Simulation summary

1. 2×1-reconstructed Ge(001), otherwise H-terminated, reaction GeCl3* + H* → GeCl2* + HCl(g) (elimination from an adsorbed fragment; the group's Cl leaves with the other site's H) at neighbouring atoms of two dimers in one row (Ge-GeCl3 and Ge-H), surface cell area 2.56 nm²: r2SCAN+rVV10 TS distance between the Cl and H atoms that become bonded 1.39 Å, transition-state interatomic distance of the Ge–Cl bond broken in the reaction 3.06 Å, transition-state interatomic distance of the Ge–H bond broken in the reaction 2.02 Å, ν$_{i}$(TS), lower bound 98 cm^-1